First-principles data

Q: What does r²SCAN give for a Ga substitutional on Co in V6MnCo [P4/mmm, tetragonal] (1/4 substitution)?
A: The lattice constant a is 4.127 Å, the lattice constant c is 5.828 Å, the mean distance from the doped site to its 8 nearest neighbours is 2.585 Å and the change in volume per atom is 1.410 %.

Task: estimate the r²SCAN result for a Mn substitutional on vanadium (site 2 of 7) in V15Co [Cmmm, orthorhombic] (Mn doping level: 6.67%).
Answer: lattice constant a 5.887 Å, lattice constant b 8.497 Å, lattice constant c 8.147 Å, mean distance from the doped site to its 8 nearest neighbours 2.530 Å and change in volume per atom -1.796 %

Q: What does HSE06 give for a Mn substitutional on Te (4-fold site) in digallium pentatelluride [I4/m, tetragonal] (1/20 substitution)?
A: The lattice constant a is 8.133 Å, the lattice constant c is 6.902 Å, the mean distance from the doped site to its 4 nearest neighbours is 2.898 Å and the change in volume per atom is -0.016 %.

Task: estimate the r²SCAN result for a Mg substitutional on Al in Nb2AlC MAX phase [P6_3/mmc, hexagonal] (Mg doping level: 25%).
Answer: lattice constant a 3.119 Å, lattice constant c 14.19 Å, mean distance from the doped site to its 12 nearest neighbours 3.117 Å and change in volume per atom 2.760 %

Q: What does r²SCAN give for a Te substitutional on Bi (site 3 of 3) in Y4SbBi3 [P2/c, monoclinic] (Te doping level: 16.7%)?
A: The lattice constant a is 7.687 Å, the lattice constant b is 8.873 Å, the lattice constant c is 7.685 Å, the mean distance from the doped site to its 6 nearest neighbours is 3.167 Å and the change in volume per atom is -0.935 %.

Task: estimate the r2SCAN+D3(BJ) result for a Ge substitutional on P in PH4I [P4/nmm, tetragonal] (1/8 substitution).
Answer: lattice constant a 6.264 Å, lattice constant c 4.713 Å, mean distance from the doped site to its 4 nearest neighbours 1.527 Å and change in volume per atom 2.124 %

Task: estimate the r²SCAN result for MgTi2C [R-3m].
Answer: lattice constant a 3.089 Å and lattice constant c 22.30 Å

Task: estimate the r²SCAN result for a S substitutional on O (1-fold site) in trisilver arsenate [R3c, rhombohedral] (1/16 substitution).
Answer: lattice constant a 8.711 Å, lattice constant c 10.91 Å, mean distance from the doped site to its nearest neighbour 2.224 Å and change in volume per atom 3.249 %

Task: estimate the r2SCAN+rVV10 result for Cd substituting for Ge in Ge2As2Te5 [P-3m1] (25% Cd).
Answer: lattice constant a 4.136 Å, lattice constant c 16.76 Å, mean distance from the doped site to its 6 nearest neighbours 2.987 Å and change in volume per atom 0.303 %

Task: estimate the HSE06 result for AlSeO4F [P-1].
Answer: lattice constant a 5.228 Å, lattice constant b 5.259 Å and lattice constant c 6.953 Å

Q: What does r²SCAN give for W8Ru [I4/mmm, tetragonal]?
A: The lattice constant a is 9.463 Å, the lattice constant c is 3.157 Å, the density is 18.46 g/cm³, the mean distance to the nearest neighbour is 2.718 Å and the shortest distance between two atoms is 2.707 Å.

Task: estimate the HSE06 result for Sn substituting for Se in chalcopyrite AgGaSe2 [I-42d] (1 in 16).
Answer: lattice constant a 6.032 Å, lattice constant c 11.20 Å, mean distance from the doped site to its 4 nearest neighbours 2.705 Å and change in volume per atom 1.264 %

Task: estimate the r2SCAN+rVV10 result for CoVS3 [P2_1/m, monoclinic].
Answer: lattice constant a 5.934 Å, lattice constant b 3.268 Å and lattice constant c 7.958 Å

Q: What does r²SCAN give for In substituting for Mg in Ca4MgAu [F-43m] (1 in 4)?
A: The lattice constant a is 14.56 Å, the mean distance from the doped site to its 12 nearest neighbours is 3.484 Å and the change in volume per atom is -1.612 %.

Q: What does r²SCAN give for In2GaN3 [P31m]?
A: The lattice constant a is 5.935 Å and the lattice constant c is 5.562 Å.

Task: estimate the r²SCAN result for KSr2Nb3O9 [P-3m1, trigonal].
Answer: lattice constant a 5.692 Å and lattice constant c 6.964 Å

Task: estimate the r²SCAN result for Sr2CuPAs [Cmc2_1, orthorhombic].
Answer: lattice constant a 4.048 Å, lattice constant b 16.97 Å, lattice constant c 7.687 Å, density 4.336 g/cm³, mean distance to the nearest neighbour 2.612 Å and mean distance from Cu to its 3 nearest neighbours 2.312 Å

Q: What does r²SCAN give for a Cr substitutional on vanadium in Sr3HfV2O9 [P-3m1, trigonal] (1/4 substitution)?
A: The lattice constant a is 5.555 Å, the lattice constant c is 6.810 Å, the mean distance from the doped site to its 6 nearest neighbours is 1.962 Å and the change in volume per atom is 0.005 %.

Q: What does r²SCAN give for Ge substituting for Ga (4-fold site) in CaCoGa4 [Cmcm] (6.25% Ge)?
A: The lattice constant a is 4.059 Å, the lattice constant b is 15.58 Å, the lattice constant c is 6.478 Å, the mean distance from the doped site to its 4 nearest neighbours is 2.434 Å and the change in volume per atom is -0.213 %.

Task: estimate the r²SCAN result for Mg4Sn3Ge3O16 [P3m1].
Answer: lattice constant a 6.000 Å and lattice constant c 9.359 Å

Task: estimate the r²SCAN result for Pt2Cu [P3m1, trigonal].
Answer: lattice constant a 5.443 Å and lattice constant c 6.654 Å

Q: What does rVV10 give for a P substitutional on S (site 4 of 5) in Ga8Te3S5 [P1, triclinic] (1/10 substitution)?
A: The lattice constant a is 3.848 Å, the lattice constant b is 6.649 Å, the lattice constant c is 16.54 Å, the mean distance from the doped site to its 3 nearest neighbours is 2.385 Å and the change in volume per atom is -1.053 %.

Q: What does r²SCAN give for a Cd substitutional on In (site 4 of 4) in In4Ga2N3As3 [P3m1, trigonal] (1/16 substitution)?
A: The lattice constant a is 3.773 Å, the lattice constant c is 19.20 Å, the mean distance from the doped site to its nearest neighbour is 2.183 Å and the change in volume per atom is -0.711 %.

Task: estimate the HSE06 result for MnAuO3 [P-1, triclinic] (remark: not the ground state).
Answer: lattice constant a 4.550 Å, lattice constant b 5.910 Å and lattice constant c 4.942 Å